r2SCAN+rVV10 gives single Na atom on free-standing monolayer 1H-WS$_2$ with a V_WS6 vacancy complex (one W and its six S neighbours missing) (at the preferred binding site) a closest Na–S distance of 3.32 Å.